Simulation summary

The band of the Si-I stretch of I bonded to Si (mixed with the skeletal bend at SiH2 bonded to I and O; one mode per cell) at the reacting site after the step O-H* + SiH2I2 → O-SiH2I* + HI on (101) surface of α-cristobalite SiO2 with 4.9 Q³ silanols/nm² (cell covering 1.6 square nanometres) was studied in GGA-PBEsol (remark: not checked against measurements; the product may have lower forms; less sure, as it couples to atoms that were held; rough, from few k-points), where its absolute IR intensity A per cell (E ∥ surface, both directions summed) equals 81 km/mol.
The band of the bend of SiH bonded to three Si (8 modes per cell) at the reacting site before the step Si-H* + MoO2Cl2 → Si-MoO2Cl* + HCl on Si(111), with one H on each top Si atom (1.2 nm² cell) was studied in r²SCAN+rVV10 (remark: not checked against measurements; this method's intensities are noisy on Si and Ge, and weak ones by twofold or more), where its surface-normal component of the infrared intensity per cell equals 0.0 km/mol.
The band of the bend of OH bonded to two Hf (the 2nd highest in wavenumber of 3 such; one mode per cell) at the reacting site after the step O-H* + SiMe3(NMe2) → O-SiMe3* + HNMe2 on hydroxylated m-HfO2(001) with 7.6 bridging OH/nm² (cell covering 1.1 square nanometres) was studied in GGA-PBEsol (remark: not checked against measurements; the product may have lower forms), where its surface-normal component of the infrared intensity per cell equals 0.0 km/mol.
The band of the symmetric C-H stretch of CH3 bonded to N (6 modes per cell) at the reacting site after the step O-H* + Hf(NMe2)4 → O-Hf(NMe2)3* + HNMe2 on (OH + H)/Ge(100)-(2×1) with one pair on every dimer and all pairs oriented alike along the row (cell covering 1.3 square nanometres) was studied in r²SCAN+rVV10 (remark: not checked against measurements; this method's intensities are noisy on Si and Ge, and weak ones by twofold or more; the product may have lower forms), where its surface-normal component of the infrared intensity per cell equals 140 km/mol.